Li5AgCu4 [No. 65], -2.25% uniaxial strain along [100] by DFT (r2SCAN) (remark: doubtful) → energy relative to the unstrained cell 1.674 meV/atom
TiTaRuAl [Pmmm] by DFT (r2SCAN) → volume 15.5 Å³ per atom
MgAl2SeS2Te [No. 1] by DFT (LDA) (remark: doubtful: it includes the strain energy of another functional's geometry) → formation energy -1.00 eV per atom
ordered Cd0.25Zn0.75Se0.75Te0.25 [No. 25] by DFT (LDA) → transverse speed of sound in a polycrystal 2.104 km/s, elastic Debye temperature 241.6 K
Sr2AuP [Fm-3m] by WC (remark: without LO-TO splitting) → highest zone-center phonon 165 cm⁻¹
Ti2Co3Al [No. 166] by hybrid DFT (HSE06) → density of states within about 0.2 eV of the Fermi level 0.469 states/eV per atom, shear modulus (Hill average) 91.68 GPa, Young's modulus (Hill average) 236.8 GPa, elastic constant C11 337.9 GPa, elastic constant C12 60.32 GPa, elastic constant C13 141.7 GPa
LaYO4 [No. 8] by hybrid DFT (HSE06) → computed band gap 5.56 eV
Hf2Ru [No. 123] by DFT (r2SCAN) (remark: without LO-TO splitting) → highest zone-center phonon 206 cm⁻¹
MgIn2ZrN4 [No. 121] by hybrid DFT (HSE06) (remark: doubtful) → formation energy -0.59 eV per atom
ordered Cd0.5Zn0.5SnSb2 [No. 82], at 4.5 GPa by r2SCAN0 → volume 30.2 Å³ per atom
SrSiSO6 [No. 149] by hybrid DFT (HSE06) → electron effective mass 0.58 electron masses
MgCdHgS3 [No. 8] by DFT (r2SCAN) → lowest optical phonon at the zone centre (negative if imaginary) 35.13 cm⁻¹, mean lattice thermal conductivity at 300 K 2.301 W/(m K), mean lattice thermal conductivity at 300 K with a single isotope of each element 2.328 W/(m K)